Simulation summary

AM05 predicts that VTiO4 (I-4m2) has a net moment of 0.2 μB per atom.
DFT-LDA predicts that Fe3VTa2 (R-3m) has a net moment of 0.0 μB per atom.
optB86b-vdW+SOC predicts that Mn2NpSi2 (I4/mmm) has a net moment of 1.2 μB per atom.
r²SCAN predicts that Mo6MnFeAl4C4 (Cm) (+1.6% uniaxial strain along [010]) has a net moment of 0.2 μB per atom.
AM05 predicts that Pb2ZnFeO6 (R3) has a net moment of 0.4 μB per atom.
GGA-PBEsol gives CuMnYAs2 (I-4m2) (fixed YMnCuP2 cell) a net moment of 0.3 μB per atom.
BEEF-vdW gives Fe4CoGa5 (P4/mmm) (-2% biaxial strain in the (001) plane) a net moment of 0.2 μB per atom.
M06-SX predicts that SnIrCoMg (F-43m) has a net moment of 0.4 μB per atom.
WC predicts that Co3CrSb4 (P-3m1) (all spins aligned parallel) has a net moment of 0.4 μB per atom.
GGA-PBEsol predicts that FeRh2Sr2 (Immm) (remark: not the ground state) has a net moment of 0.7 μB per atom.
r²SCAN predicts that TlU2Se6 (Immm) (ε_biax = +1.2% in the (001) plane) has a net moment of 0.5 μB per atom.
HSE gives NiPt2Co3Pd2 (I-4m2) (ε_biax = +0.75% in the (100) plane) a net moment of 1.2 μB per atom.
HSE predicts that MnCrSb2O8 (Cmmm) (+1.5% [010]/[100] shear strain) has a net moment of 0.6 μB per atom.
r²SCAN gives Au8V3Ta (Immm) a net moment of 0.5 μB per atom.
GGA-PBEsol gives ordered Mg0.5Hg0.5MnTe2 (R3m) (remark: not the ground state) a net moment of 1.2 μB per atom.
r²SCAN predicts that PdNiCo10Mn8 (I4/mmm) (ε_biax = +1.2% in the (001) plane) has a net moment of 1.9 μB per atom.